DFT results

Within r2SCAN+rVV10, a (101)-oriented surface of cerussite (lead carbonate) is found to have a surface energy γ of 0.40 J/m2. Within DFT (r2SCAN), monoclinic zinc tungstate is found to have a modulus of rigidity of 55 GPa and a Young's modulus (Y) of 149 GPa. Zn3BeS4 [R3m] was studied in the Bethe-Salpeter equation for an X-ray absorption spectrum (on r2SCAN's bands), where its X-ray absorption cross section at the first maximum of the beryllium K edge from the Bethe–Salpeter equation equals 14.3 Mb. NbMnPd6 [P4/mmm] was studied in DFT (r2SCAN), where its modulus of rigidity equals 72 GPa and its Young's modulus (Y) equals 190 GPa. Within r2SCAN+U, GeV3O9 [I4cm] (remark: the magnetic order is undecided) is found to have a total magnetic moment per atom of 0.00 μB per atom. ZrO2 [P42/nmc] was studied in DFT (r2SCAN), where its κL along the highest-κ direction at 300 K (r2SCAN, BTE) equals 6.00 W m-1 K-1. Within r2SCAN+rVV10, GaGe2Bi [I-42d] (remark: without scattering by electrons; metallic, and in good metals electrons carry most of the heat; the lattice part leaves out scattering by electrons, so may be too high) is found to have a κph,a (300 K, r2SCAN BTE) of 13.01 W m-1 K-1, a lattice contribution to the thermal conductivity along b at 300 K (Boltzmann transport, r2SCAN meta-GGA) of 13.01 W m-1 K-1, a lattice thermal conductivity along the c axis at 300 K (BTE, r2SCAN) of 11.21 W m-1 K-1, a lattice contribution to the thermal conductivity at 300 K (directional average, single isotope per element, r2SCAN + BTE) of 12.60 W m-1 K-1 and a κL along the highest-κ direction at 300 K (r2SCAN, BTE) of 13.01 W m-1 K-1. Within r2SCAN+rVV10, CaHgO2 [R-3m] is found to have a density of 6.68 g/cm^3, a formation energy with respect to competing phases of -92 meV per atom and a cohesive energy per atom of 4.11 eV per atom.